Simulation summary

Crystal, Space group, Case, Method, Remark, Result
PrHgTl, P-62m, (11-21) surface, DFT-r2SCAN, "on the PrTl side of (11−21), next to Pr", barrier to splitting gaseous CH4 in r2SCAN 1.017 eV; barrier to splitting adsorbed CH4 in r2SCAN 1.24 eV; transition-state energy for splitting CH4 in r2SCAN 1.02 eV; energy of CH4's fragments side by side in r2SCAN 0.17 eV
Mg3HgTe4, P-43m, (100) surface, DFT-r2SCAN, -, surface energy 0.35 J/m2
La3GeTe2, Immm, -, r2SCAN+rVV10, -, net magnetic moment 0.00 μB/atom
ScHf4N5, R-3m, F interstitial, DFT-r2SCAN, -, binding energy of one added F atom 0.81 eV; volume that one added F atom takes up 11.5 Å³; change of the cell's net moment with one F atom added 0.00 μB
Sr4Zr3TiO12, P-1, -, r2SCAN+rVV10, -, "density-of-states mass of the electrons 1.74 mₑ; density-of-states mass of the holes 6.65 mₑ; electrons' least distance to the next band, among the states near their edge 0.25 eV; electron mass in the lightest direction 0.56 mₑ; distance from the electrons' edge to the other spin's 0.00 eV; electrons' distance to the next band at their edge 0.34 eV"
CoIr3, I4/mmm, -, DFT-r2SCAN, -, net magnetic moment 0.67 μB/atom
SeF6, R-3, -, r2SCAN+D4, -, volume 13.4 Å³/atom
Y2ZnAl3, R-3m, -, DFT-r2SCAN, -, shear modulus 62 GPa; Young's modulus 149 GPa
Ti6PdGaN2, Fm-3m, -, DFT-r2SCAN, -, volume 13.7 Å³/atom
BiGaTeO6, P321, -, DFT-r2SCAN, -, volume 12.6 Å³/atom
HfTi3C4, C2/m, -, DFT-r2SCAN, -, shear modulus 188 GPa; Young's modulus 453 GPa
MgHg4S5, I-4m2, Al interstitial, a hydrogen-like model (on r2SCAN+rVV10's band mass), a hydrogen-like estimate, "defect's donor level, below the conduction-band bottom 0.01 eV; defect's deepest level, from the nearer band edge 0.05 eV"